When rock salt titanium monocarbide is calculated with r2SCAN+rVV10, the isotropic Poisson ratio (VRH) is 0.205, the polycrystalline longitudinal elastic wave velocity v_l is 10.36 km s⁻¹, the polycrystalline transverse sound velocity is 6.310 km s⁻¹ and the θ_D^el is 960.5 K. In the lab, it shows a Poisson's ratio of 0.19 (bulk value), a longitudinal speed of sound of 10.09 km/s (ceramic, 96% dense, pulse-echo ultrasonic), a transverse speed of sound of 6.1 km/s (ceramic, 96% dense, pulse-echo ultrasonic) and a Debye temperature of 940 K (from elastic constants).